crystal	symmetry	case	theory	remark	result	measured
delta-Pd2Al3	-	neutral Al-on-Pd antisite (AlPd), simulation box of 30 atoms	DFT-PBEsol	-	density of electronic states g(E) within roughly 0.4 eV on either side of the Fermi level 0.214 states/eV per atom	-
InBi	P4/nmm	-	DFT-r2SCAN	-	density of electronic states g(E) within roughly 0.4 eV on either side of the Fermi level 0.304 states/eV per atom	-
LuIn3	Pm-3m, cubic	-	LAK	doubtful	density of electronic states g(E) within roughly 0.4 eV on either side of the Fermi level 0.346 states/eV per atom	-
C15 CaAl2	Fd-3m, cubic	Ge-on-Al substitution (GeAl), 1 in every 16 substituted	DFT (LDA)	-	density of electronic states g(E) within roughly 0.4 eV on either side of the Fermi level 0.488 states/eV per atom	-
Ti4CN3	Pm-3m, cubic	-	DFT-PBEsol	-	density of electronic states g(E) within roughly 0.4 eV on either side of the Fermi level 0.356 states/eV per atom	-
CuSe	P4/nmm, tetragonal	neutral Se vacancy defect (VSe), simulation box of 32 atoms	PBE+D3(BJ)	-	density of electronic states g(E) within roughly 0.4 eV on either side of the Fermi level 0.678 states/eV per atom	-
NbWGeSi3	Pm	-	DFT-r2SCAN	-	density of electronic states g(E) within roughly 0.4 eV on either side of the Fermi level 0.247 states/eV per atom	-
Hf4Ta3NbRe4	P2/m, monoclinic	-	TPSS	-	density of electronic states g(E) within roughly 0.4 eV on either side of the Fermi level 0.498 states/eV per atom	-
SrCu2As2	P-3m1, trigonal	S-on-As substitution (SAs), 25% S substitution	DFT-r2SCAN	-	density of electronic states g(E) within roughly 0.4 eV on either side of the Fermi level 0.514 states/eV per atom	-
Mo3ReTe8	Pmm2, orthorhombic	Sb-on-Te substitution (SbTe) (site 4 of 4), 12.5% Sb substitution	r²SCAN+rVV10	-	density of electronic states g(E) within roughly 0.4 eV on either side of the Fermi level 0.459 states/eV per atom	-
RbTiPBr2	P-6m2, hexagonal	-	DFT-PBE	-	density of electronic states g(E) within roughly 0.4 eV on either side of the Fermi level 0.329 states/eV per atom	-
V2MnFe	P4/mmm	Cr substituting for Fe, 12.5% Cr	DFT-r2SCAN	doubtful	density of electronic states g(E) within roughly 0.4 eV on either side of the Fermi level 0.526 states/eV per atom; spin polarization near the Fermi level 24.65 %; total magnetic moment per cell 6.666 μ_B; max. atomic spin moment ms 2.871 μ_B	-
Zr2CO	R-3m, rhombohedral	neutral Zr vacancy defect (VZr), simulation box of 28 atoms	DFT-PBEsol	-	density of electronic states g(E) within roughly 0.4 eV on either side of the Fermi level 0.269 states/eV per atom	-
rock-salt TiN	-	Nb-on-Ti substitution (NbTi), 3.7% Nb substitution	DFT-r2SCAN	-	density of electronic states g(E) within roughly 0.4 eV on either side of the Fermi level 0.406 states/eV per atom	-
Mn3VAl2B4	Cm, monoclinic	-	DFT (LDA)	-	density of electronic states g(E) within roughly 0.4 eV on either side of the Fermi level 0.604 states/eV per atom	-
Ge3C	P3m1	-	LAK	-	density of electronic states g(E) within roughly 0.4 eV on either side of the Fermi level 0.126 states/eV per atom	-
Ti2IrPdSi4	Pm, monoclinic	-	DFT-r2SCAN	-	density of electronic states g(E) within roughly 0.4 eV on either side of the Fermi level 0.511 states/eV per atom	-
tetragonal ZrAl3	-	neutral Zr vacancy defect (VZr), simulation box of 40 atoms	DFT-PBEsol	-	density of electronic states g(E) within roughly 0.4 eV on either side of the Fermi level 0.292 states/eV per atom	-
ZrMoN2	P-6m2, hexagonal	O-on-N substitution (ON), 1 in every 18 substituted	r²SCAN+D3(BJ)	-	density of electronic states g(E) within roughly 0.4 eV on either side of the Fermi level 0.466 states/eV per atom	-
PdSeS	Pca21	-	DFT-PBE	doubtful	density of electronic states g(E) within roughly 0.4 eV on either side of the Fermi level 0.169 states/eV per atom	-
KNaMn2Fe2As4	Cmm2	-	DFT-r2SCAN	-	density of electronic states g(E) within roughly 0.4 eV on either side of the Fermi level 0.530 states/eV per atom; spin polarization near the Fermi level 1.64 %; max. atomic spin moment ms 2.648 μ_B	-
NbSSe	P-3m1, trigonal	Cl-on-Se substitution (ClSe), 1 in every 8 substituted	optB86b-vdW	-	density of electronic states g(E) within roughly 0.4 eV on either side of the Fermi level 0.619 states/eV per atom	-
BiGaTe3	C2/m, monoclinic	-	DFT-r2SCAN	-	density of electronic states g(E) within roughly 0.4 eV on either side of the Fermi level 0.438 states/eV per atom	-
MoNiSi4	C2/m, monoclinic	-	DFT-PBEsol	-	density of electronic states g(E) within roughly 0.4 eV on either side of the Fermi level 0.322 states/eV per atom; highest zone-center phonon frequency of the computed cell 432.8 cm-1	-
tetragonal rutile VO2	-	-	DFT-r2SCAN	-	density of electronic states g(E) within roughly 0.4 eV on either side of the Fermi level 0.725 states/eV per atom	-
PtPd2NiSi4	Pm, monoclinic	Au-on-Pd substitution (AuPd) (next to 2 Pd, 2 Pt and 6 Si), 25% Au substitution	DFT-PBEsol	-	density of electronic states g(E) within roughly 0.4 eV on either side of the Fermi level 0.299 states/eV per atom	-
orthorhombic PtGe	-	-	DFT-PBE	-	density of electronic states g(E) within roughly 0.4 eV on either side of the Fermi level 0.288 states/eV per atom	-
L12 Ni3Fe	Pm-3m	-	DFT (LDA)	-	density of electronic states g(E) within roughly 0.4 eV on either side of the Fermi level 0.899 states/eV per atom; spin polarization near the Fermi level -60.18 %; max. atomic spin moment ms 2.794 μ_B	ordered moment 2.97 μB (Cu3Au type (L1_2), for Fe, 298 K, neutron diffraction and magnetization)
LuPdIn	P31m, trigonal	neutral Pd vacancy defect (VPd) (next to 6 In and 3 Lu), simulation box of 27 atoms	r²SCAN+SOC	-	density of electronic states g(E) within roughly 0.4 eV on either side of the Fermi level 0.530 states/eV per atom	-
LaCo3Ni2	Cmmm	-	DFT (LDA)	-	density of electronic states g(E) within roughly 0.4 eV on either side of the Fermi level 1.367 states/eV per atom; spin polarization near the Fermi level -63.51 %; max. atomic spin moment ms 1.436 μ_B	-
Zr6Co4GeSi5	Cm, monoclinic	Sc-on-Zr substitution (ScZr) (site 6 of 6), 16.7% Sc substitution	DFT-PBE	-	density of electronic states g(E) within roughly 0.4 eV on either side of the Fermi level 0.732 states/eV per atom	-
CoCdSb4	P21/c, monoclinic	-	WC	-	density of electronic states g(E) within roughly 0.4 eV on either side of the Fermi level 0.624 states/eV per atom; Voigt–Reuss–Hill shear modulus 27.95 GPa; VRH Young's modulus 75.13 GPa; highest zone-center phonon frequency of the computed cell 262.5 cm-1	-